We ran optPBE-vdW on an Ag1 Mn1 Zn1(110) slab (P4/nmm) (7.9 Å thin film) (remark: doubtful: it includes the strain energy of another functional's geometry) and found that its surface energy σ is 1.4 J/m2.